Task: estimate the rev-vdW-DF2 result for O2 Sn1 Zn1 (P4mm) (remark: without LO-TO splitting).
Answer: highest zone-center phonon 520 cm⁻¹